First-principles data

DFT-PBE predicts that the niobium vanadium nitride Nb$_2$VN$_3$ in #187 (at 4 GPa) has a calculated electronic band gap of 0.00 eV.
DFT-PBE predicts that the molybdenum cobalt silicide MoCoSi in #216 (remark: doubtful) has a spin polarization near the Fermi level of 46.61 %.
PET-OMat-S (machine-learned potential) predicts that a two-dimensional structure of Sb$_2$SeTe$_2$ (+1.5% biaxial strain in its plane) has a softest optical mode frequency at q = 0 (negative if unstable) of 46.36 cm⁻¹.
DFT-PBEsol gives pyrite-type palladium diselenide (at 3 GPa) a unit cell dimension a of 6.091 Å, a density ρ of 7.771 g cm⁻³ and an average distance from each atom to its closest neighbor of 2.499 Å. When PdSe2 (distorted pyrite-type orthorhombic, Pbca) at ambient pressure is measured, the density is 6.77 g/cm³.
DFT-PBE predicts that the zirconium niobium nitride Zr$_2$NbN$_3$ in #164 (on the lattice of Ti2NbN3) has a calculated electronic band gap of 0.00 eV.
DFT-PBEsol predicts that the barium zirconium lead oxide Ba$_2$ZrPbO$_6$ in #123 has a CBM effective mass of 0.21 m_0.
rigid-ion Morse (force field) gives ordered Mg$_{0.4}$Zn$_{0.6}$O in #44 (+2.4% biaxial strain in the (010) plane) an average volume per atom of 12.1 A^3/atom.
DFT-PBEsol gives ordered CuInS$_{1.5}$Se$_{0.5}$ in #5 (-0.5% biaxial strain in the (001) plane) a unit cell dimension a of 12.42 Å, a b-axis length of 5.526 Å, a lattice parameter c of 5.582 Å, a density ρ of 5.141 g cm⁻³, an average distance from each atom to its closest neighbor of 2.343 Å and a min. Cu–1NN distance of 2.268 Å.